Computed values

| formula | case | theory | r(Si–O_leaving) [Å] | imaginary frequency magnitude [cm^-1] | Si···O distance for the bond being formed [Å] | forming bond–leaving group bond angle [degrees] |
|---|---|---|---|---|---|---|
| first transition state in the aqueous cleavage of the Si-O bond of SiH2(OSiH3)-OSiH3 (a cluster model of hydrogen silsesquioxane) by acid hydrolysis with H3O⁺ | 3 further explicit waters, etchant at 1 mol/L, associative path; at this point: Si-O forms and H transfer | B3LYP-D4/C-PCM | 1.847 | 421 | 1.977 | 174 |